amorphous InGaZnO4, O atom (bonded to 1 In, 1 Ga and 1 Zn; 3.42 Å from the defect) at interstitial H (charge -1; as a hydroxyl; nearest metals Zn at 2.2 Å, Zn at 2.3 Å, Ga at 2.4 Å, In at 2.7 Å and In at 3.0 Å)
functional: HSE06 on r2SCAN geometries
remark: such values missed their lab check; a learned potential made the glass; it may ionize in a larger cell; metals trap two of the electrons, and in HSE06 such forms are almost never as stable as charge +1; includes a lasting rearrangement of the glass
quadrupole coupling C_Q of ¹⁷O: 4.35 MHz